- methylated a-SiO2 representing SiOCH, with surface densities of 2.8 nm⁻² for Si-CH3 and 1.4 nm⁻² for OH, reaction butanal → C4H8O(CH3)* (in which the surface's Si-C bond parts, with what it took from the surface in brackets), cell footprint 1.45 nm², gas pressure set to 10 Pa: transition-state theory on ωB97M-V//r2SCAN+rVV10 (remark: r2SCAN+rVV10 missed its lab check on sticking probabilities; one patch of a glass that a learned potential made; the slab may have a lower form; with estimated vibrations) decadic logarithm of the rate coefficient in s⁻¹ for reaction out of the adsorbed state at 250 °C -15.2
- otherwise clean silicon(001)-2×1 with one phosphorus atom bonded to the first atom as its dimer partner, reaction Cl* + H* → HCl(g) (recombinative desorption) at neighbouring atoms of two dimers in one row (Si-Cl and Si-H), 2.36 nm² supercell: rev-vdW-DF2//r2SCAN+rVV10 (remark: not checked against measurements) reaction energy with products at infinite separation 2.74 eV